First-principles data

| crystal | space group | case | method | density of states N(E) averaged over approximately EF ± 0.2 eV [states/eV per atom] |
|---|---|---|---|---|
| Sr2CuO4 | I4/mmm | pressure: 8 GPa | SCAN+rVV10 | 0.251 |